First-principles data

compound & space group & system & functional & remark & result \\
\hline
bare (010) surface of NiSi (space group Pnma, b < a and b < c) & - & surface Si atom (bonded to 4 Ni and Si, and to N of the adsorbate; 0.1 Å above the adsorbate-free surface's top heavy atom) beside intact adsorbed SiH2(NHtBu)2, areal coverage of 0.44 per square nanometer & r2SCAN on r2SCAN+rVV10 geometries & the thin slab distorts; the surface is metastable, as it has a lower form & initial-state Bader charge of Si (no core hole) 0.73 e; final-state partial charge on Si from Bader analysis, including the charge of the core hole -0.01 e \\
bare (10$\bar{1}$0) face of beta-Si$_{3}$N$_{4}$ & - & surface Si atom (bonded to 3 N; 0.2 Å below the adsorbate-free surface's top heavy atom; Si-N 1.64 to 1.68 Å) beside reacted SiCl4 (split into Cl2Si (on N) and 2 × Cl (on Si)), areal coverage of 0.76 per square nanometer & r2SCAN on r2SCAN+rVV10 geometries & other products may be lower & initial-state Bader charge of Si (no core hole) 2.96 e; final-state partial charge on Si from Bader analysis, including the charge of the core hole 2.79 e \\
OH-terminated α-quartz SiO$_{2}$(0001) with 9.7 OH nm⁻² as geminal silanols & - & Si atom (bonded to 2 F, and to O of the surface) of intact adsorbed SiF2, areal coverage of 0.70 per square nanometer & r2SCAN on r2SCAN+rVV10 geometries & - & initial-state Bader charge of Si (no core hole) 1.73 e; final-state partial charge on Si from Bader analysis, including the charge of the core hole 2.16 e; core-hole-induced increase in the adsorbate's Bader electron count (overestimates CT) 0.26 \\
4H-SiC & P63mc & B on C's site next to P on C's site, 4H polytype, charge 0, on the C site with 4 Si at 1.89 Å and the C site with 4 Si at 1.88 to 1.90 Å, atom: Si with 2 C at 1.86 to 1.87 Å, 1 B at 1.89 Å and 1 P at 2.15 Å, 1.9 Å from the defect & DFT-r2SCAN & - & ground-state partial charge on silicon from Bader analysis 2.49 e; Bader charge difference Δq of Si (defective minus pristine crystal) -0.25 e \\
bare Si(111), with adatoms and rest atoms (2×2) & - & surface Si atom (bonded to 2 Si, and to 2 O of the adsorbate; 0.4 Å above the adsorbate-free surface's top heavy atom) beside reacted acetylacetone (enol) (split into C5H7O2 (on Si) and H (on Si)), coverage 0.65 per nm² & r2SCAN on r2SCAN+rVV10 geometries & the real surface's full reconstruction is left out; other products may be lower & initial-state Bader charge of Si (no core hole) 1.20 e; final-state partial charge on Si from Bader analysis, including the charge of the core hole 0.79 e \\